DFT results

Task: estimate the PBEsol result for CoPd5 (space group P-62m) (+2.25% biaxial strain in the (10-10) plane).
Answer: volume 14 Å³/atom

Task: estimate the r²SCAN result for YTiInAl (space group P4mm) (remark: not the ground state).
Answer: volume 21 Å³/atom

Task: estimate the HISS result for Ga7P6Sb (space group R3m).
Answer: volume 21 Å³/atom

Q: What does PBEsol give for Mg3RhAg2 (space group P4/mmm)?
A: The volume is 17 Å³/atom.

Task: estimate the PET-MAD-S 1.6 (machine-learned potential) result for AlGeO3 (space group P-31m).
Answer: volume 12 Å³/atom

Q: What does BEEF-vdW give for PbZn3TeSe3 (space group Pm)?
A: The volume is 29 Å³/atom.

Task: estimate the MACE-MPA-0 (machine-learned potential) result for Sr2SnTe3Se (space group Ama2).
Answer: volume 36 Å³/atom

Q: What does MACE-MPA-0 (machine-learned potential) give for Ba3Lu2O7 (space group I4/mmm) (+1% biaxial strain in the (110) plane)?
A: The volume is 18 Å³/atom.

Task: estimate the HSE06+D3(BJ) result for As4O2Se3S (space group P1).
Answer: volume 21 Å³/atom

Q: What does AM05 give for ordered Ba0.5Sr0.5Au (space group P4/mmm)?
A: The volume is 29 Å³/atom.

Q: What does MACE-MPA-0 (machine-learned potential) give for NdCu2Ge2 (space group I4/mmm)?
A: The volume is 18 Å³/atom.

Task: estimate the r2SCAN+rVV10 result for Ca2NiRh (space group Immm).
Answer: volume 19 Å³/atom

Task: estimate the PET-OMAD-S (machine-learned potential) result for Al2Se2Te (space group I41md).
Answer: volume 28 Å³/atom

Q: What does PET-MAD-S 1.6 (machine-learned potential) give for TiNbWAl (space group P4mm) (at 7.5 GPa)?
A: The volume is 16 Å³/atom.

Task: estimate the HSE06 result for ordered Cd0.75Hg0.25Pt (space group I4/mmm).
Answer: volume 17 Å³/atom

Task: estimate the LAK result for BaIn2 (space group Fd-3m).
Answer: volume 33 Å³/atom